PBE0-D3(BJ)//ωB97X-D3(BJ) gives the gas-phase dissociative electron attachment e⁻ + NbPhCl4 → NbPhCl3⁻ + Cl (remark: not checked against measurements) a thermochemical threshold energy at 0 K of 0.87 eV.
HSE06 on r2SCAN geometries gives a Ga atom (bonded to 5 O; 3.33 Å from the defect) at an O vacancy (charge 0; the missing O was bonded to 2 Ga and 1 Zn; nearest metals Ga at 1.4 Å, Zn at 1.8 Å, Ga at 2.0 Å, Zn at 3.1 Å and Zn at 3.2 Å) in amorphous Ga-Zn oxide (Ga:Zn = 1:1) (remark: such values missed their lab check; a learned potential made the glass) a quadrupole coupling C_Q of ⁷¹Ga of -22.7 MHz.
PBEsol on r2SCAN geometries gives Ge replacing N in trigonal divanadium nitride (V₂N) [P-31m] (energetically preferred site among the inequivalent ones) (remark: not checked against measurements) a solution energy (against bulk Ge and N2) of 6.60 eV.
B2GP-PLYP-D3(BJ)//ωB97X-D3(BJ) predicts that the gas-phase dissociation P(NHMe)3 → P(NHMe)2 + NHMe (remark: not checked against measurements) has a bond dissociation energy at 0 K of 3.22 eV.
r2SCAN on HSE06 geometries gives Mg on B's site next to a vacancy of N in BN [F-43m] (charge +1, spin 1/2, about C3v symmetry, nucleus: B with 4 N at 1.54 to 1.61 Å, 2.37 Å from the atom with the most spin, mean of 6 alike) (remark: in a test radical the isotropic part was over 25% off the all-electron value) an isotropic ¹¹B hyperfine coupling a of 6.03 MHz and an axial ¹¹B hyperfine coupling b (A∥ = a + 2b) of 1.02 MHz.
GGA-PBEsol predicts that the band of the Hf-N stretch of N bonded to two C and Hf (mixed with the rock of CH3 bonded to C; rock of CH3 bonded to N; the higher in wavenumber of 2 such; 2 modes per cell) at the reacting site after the step N-H* + Hf(NEtMe)4 → N-Hf(NEtMe)3* + HNEtMe on (101)-oriented alpha-cristobalite SiO₂ with 4.9 surface NH₂ sites per nm² (cell area 1.6 nm²) (remark: one of several forms of this termination; the product may have lower forms) has a mean length of the stretching bonds of 2.065 Å.
HSE06 ΔSCF on r2SCAN geometries predicts that an In atom (with a share of the trapped electrons; neighbours O at 2.07, 2.14, 2.20, 2.28 and 2.43 Å; nearest metal In at 2.85 Å; 1.89 Å from the defect) at an O vacancy with one H 2.9 Å away (charge -1; as H on metal; the missing O was bonded to 3 In; the metals nearest to the vacant site are In at 1.9 Å, In at 1.9 Å, In at 2.0 Å, Zn at 2.9 Å and Ga at 3.5 Å) in a-InGaZnO₄ (cooling rate 3 K/ps) (remark: not checked against measurements; a learned potential made the glass; metals trap two of the electrons, and in HSE06 such forms are almost never as stable as charge +1; includes a lasting rearrangement of the glass; without the cell's charged background, about 0.2 eV higher per unit of positive charge) has a core-level In 3d binding-energy shift (relative to its element's mean in the defect-free film) of -0.55 eV.
RPBE gives a 3-atom Pd cluster on Rh(111) (lowest form found, unreacted with the surface) (remark: the same calculation in r2SCAN+rVV10 missed its lab check) a binding energy per atom against isolated adatoms (positive if bound) of 0.18 eV, an energy to detach one atom as an isolated adatom of 0.35 eV and a binding energy per atom against free atoms (positive if bound) of 2.87 eV.